{"compound": "W2CuErO8", "space_group": "P2/c, monoclinic", "method": "DFT (r2SCAN)", "flatness of the equilibrium crystal habit": 1.15, "percentage of total facet area from the dominant form in the equilibrium morphology [%]": 32, "average surface energy γ_avg of the Wulff particle [J m-2]": 0.64}
{"compound": "Ru3Sr2O12", "space_group": "I4_1/a, tetragonal", "method": "DFT (r2SCAN)", "remark": "with most of the surface rearranged", "flatness of the equilibrium crystal habit": 1, "crystal elongation from the Wulff construction": 1.06, "nanoparticle formation energy (size 5 nm) [eV/atom]": -1.429}